Computed values

Compound  Symmetry  Method  Remark  a-axis lattice thermal conductivity κ_lat at 300 K (r2SCAN+U, phonon BTE) [W/m·K]  b-axis κL at 300 K from the phonon BTE with r2SCAN+U [W/m·K]  Phonon thermal conductivity in the c direction at 300 K from the BTE with r2SCAN+U force constants [W/m·K]  r2SCAN+U Boltzmann-transport lattice thermal conductivity κl along the highest-κ direction at 300 K [W/m·K]  κl,avg (300 K, isotopically pure, BTE, r²SCAN+U) [W/m·K]
Sr3Cu2O5  Immm  r²SCAN+U  without scattering by spins  6.19  9.35  6.66  9.35  7.43